crystal, symmetry, case, theory, remark, result
cubic CuPd, Pm-3m, "decohesion between adjacent (110) planes, interlayer spacing 2.11 Å at the cut, mixed Cu/Pd termination on both faces", DFT-r2SCAN, -, broken-bond density 63.7 per nm²; elastic stiffness C′_33 (x′_3 along the plane normal) 274 GPa
orthorhombic ZrSi2 (zirconium disilicide), Cmcm, "decohesion between adjacent (100) planes, C49 structure, axes c < a < b, cut through an atomic plane whose atoms are split between the two faces, 1 Zr + 1 Si per cell outermost on one face and 1 Zr + 3 Si per cell on the other", DFT-r2SCAN, "this cut was chosen for its relaxed work, and a flat one may break fewer bonds", broken-bond density 36.7 per nm²
tetragonal RuO2 (ruthenium oxide), P42/mnm, "decohesion between adjacent (001) planes, rutile form, two Ru–O-terminated surfaces, layer spacing at the cut 1.55 Å before cleavage", DFT-r2SCAN, -, broken-bond density 19.9 per nm²; elastic stiffness C′_33 (x′_3 along the plane normal) 582 GPa
SrO, Fm-3m, "cleavage on the (210) plane, cut between atomic planes 1.15 Å apart, with Sr and O outermost on both sides", DFT-r2SCAN, -, broken-bond density 20.2 per nm²; elastic stiffness C′_33 (x′_3 along the plane normal) 176 GPa